Computed values

- H diffusion into the Ru(10-11) surface, adsorbed hydrogen at 10.6 atoms per nm² (7 per cell), only the most loosely bound atom below the surface, moving from its most favorable site at most 2.15 Å deep to the most favorable one between 2.15 and 4.3 Å deep: RPBE on rescaled rev-vdW-DF2 geometries (remark: not checked against measurements) overall electronic energy barrier (w/o ZPVE) 0.67 eV